First-principles data

[PBEsol] scheelite-type BaMoO4 (space group I4_1/a) (remark: doubtful): direction-averaged hole mass mh (harmonic mean) = 3.036 mₑ
[PBE] zinc-blende InP (space group F-43m), -1.2% uniaxial strain along [110]: direction-averaged hole mass mh (harmonic mean) = 0.094 mₑ, ΔE vs. the undeformed cell = 1.040 meV/atom, σ (uniaxial, tension positive) = -1.028 GPa [observed: unstrained InP (sphalerite, F-43m): hole mass = 0.4 m_e]
[PBEsol] tetragonal MgHg2S3 (space group I-4m2): direction-averaged hole mass mh (harmonic mean) = 0.196 mₑ, GH = 16.34 GPa, E_Hill = 44.87 GPa, C11 = 89.04 GPa, C12 = 38.68 GPa
[GFN1-xTB (tight binding)] Cu4ICl3 (space group P-43m): direction-averaged hole mass mh (harmonic mean) = 1.944 mₑ, GH = 14.11 GPa, E_Hill = 39.11 GPa, highest Γ-point phonon frequency of the simulation cell = 237.8 1/cm, ΔE_mix vs. F-43m CuI and F-43m CuCl = 10.08 meV/atom, Poisson's ratio νH in the Hill approximation = 0.386
[optB86b-vdW] rock-salt SrSe, uniaxially strained by +0.75% along [001]: direction-averaged hole mass mh (harmonic mean) = 0.421 mₑ, ΔE vs. the undeformed cell = 0.506 meV/atom, σ (uniaxial, tension positive) = 0.753 GPa
[AM05] w-BN, [11-20], [0001] shear strain component = +2.25%: direction-averaged hole mass mh (harmonic mean) = 0.686 mₑ, ΔE vs. the undeformed cell = 3.104 meV/atom, σ_shear = 7.473 GPa
[r²SCAN] rock-salt BaS (space group Fm-3m): direction-averaged hole mass mh (harmonic mean) = 0.626 mₑ
[GLLB-SC] alpha-AlF3 (space group R-3c) (remark: doubtful): direction-averaged hole mass mh (harmonic mean) = 6.959 mₑ
[PBEsol] B1 CaO: direction-averaged hole mass mh (harmonic mean) = 0.823 mₑ, GH = 80.18 GPa, E_Hill = 195.4 GPa, C11 = 228.9 GPa, C12 = 59.28 GPa [observed: shear modulus = 80.59 GPa (300 K), Young's modulus = 181 GPa (polycrystal, 273 K), C11 = 226 GPa, C12 = 57.81 GPa (rock salt, 298 K, sound velocities)]
[rev-vdW-DF2] GaAl2N3 (space group I4/mmm), +3% uniaxial strain along [100], other dimensions held (remark: doubtful): direction-averaged hole mass mh (harmonic mean) = 0.563 mₑ
[PBEsol] tetragonal Ga2AlP2Sb (space group I-4m2): direction-averaged hole mass mh (harmonic mean) = 0.163 mₑ, GH = 40.99 GPa, E_Hill = 103.4 GPa, C11 = 137.9 GPa, C12 = 27.99 GPa
[PBEsol] tetragonal MgZnO2 (space group P-4m2), (100) biaxial strain, ε = -0.8%: direction-averaged hole mass mh (harmonic mean) = 0.817 mₑ, GH = 41.07 GPa, E_Hill = 112.0 GPa, ΔE vs. the undeformed cell = 1.307 meV/atom, mean in-plane normal stress in the tension-positive convention = -1.766 GPa
[GLLB-SC] antiperovskite K3BrO, at the lattice parameters of K3AuO (remark: doubtful): direction-averaged hole mass mh (harmonic mean) = 2.036 mₑ
[PBEsol] wurtzite MgO (space group P6_3mc): direction-averaged hole mass mh (harmonic mean) = 0.972 mₑ, GH = 41.08 GPa, E_Hill = 110.0 GPa, C11 = 195.5 GPa, C12 = 104.4 GPa [observed: MgO (cubic, Fm-3m): Young's modulus = 320 GPa; MgO (periclase, Fm-3m): shear modulus = 130.8 GPa (single crystal, 298 K, Hill average from single-crystal moduli)]
[GLLB-SC] rock-salt LiF, under 6 GPa (remark: doubtful): direction-averaged hole mass mh (harmonic mean) = 2.718 mₑ
[PBE] tetragonal GaBP2 (space group P-4m2): direction-averaged hole mass mh (harmonic mean) = 0.242 mₑ